With DD-RSH-CAM with spin-orbit coupling, we obtain for Hf2Na5F13 (space group C2/m) a computed band gap Eg of 13.54 eV. With r²SCAN, we obtain for InCu2Mg6 (space group Immm) a crystallographic density Dx of 3.63 g cm⁻³, an energy relative to competing phases of 22 meV per atom, an E_coh of 2.36 eV/atom and a density of states at the Fermi energy of 0.31 per eV per atom.